Calculated properties

Calculations on an individual Sb adatom at the Au(111) B-step with triangular microfacets with RPBE (remark: the same calculation in r2SCAN+rVV10 missed its lab check on barriers) yield a terrace hopping barrier, upper terrace of 0.111 eV, an E_a for hopping along the step foot of 0.332 eV, a downhill hopping barrier across the step, from the upper edge of 0.640 eV, an Ehrlich-Schwoebel (ES) barrier, hopping mechanism, as descent saddle minus terrace saddle of 0.347 eV, an exchange barrier for interlayer transport down the step, measured from the upper-edge site of 0.237 eV and an E_ES (exchange), descent saddle relative to terrace saddle of -0.056 eV.

With RPBE, we obtain for an individual Sn adatom at the Ir(111) B-step with triangular microfacets (remark: the same calculation in r2SCAN+rVV10 missed its lab check on barriers) a terrace hopping barrier, upper terrace of 0.122 eV, an E_a for hopping along the step foot of 0.369 eV, a downhill hopping barrier across the step, from the upper edge of 0.381 eV and an Ehrlich-Schwoebel (ES) barrier, hopping mechanism, as descent saddle minus terrace saddle of 0.163 eV.